DFT results

Calculations on CdZnO2 in P63/mmc with DFT-HSE06 yield a formation enthalpy of -1.03 eV per atom.

Calculations on Sr2RuGaO6 in No. 225 with DFT-PBEsol (remark: not the ground state; without LO-TO splitting) yield a highest-frequency Γ mode without LO–TO splitting of 810 cm⁻¹.

Calculations on NaO3 in No. 4 (+0.5% axial strain in the [001] direction) with DFT-PBEsol (remark: without LO-TO splitting) yield a highest-frequency Γ mode without LO–TO splitting of 1066 cm⁻¹.

Calculations on Ta2Zr4C3 in No. 156 with SevenNet-0 (machine-learned potential) (remark: without LO-TO splitting) yield a highest-frequency Γ mode without LO–TO splitting of 559 cm⁻¹.